Zr2S [P63/mmc], +1.5% uniaxial strain along [0001], other dimensions held by DFT (PBEsol) → minimum optical phonon frequency ω_min at the Γ point (imaginary modes negative) 76.22 cm⁻¹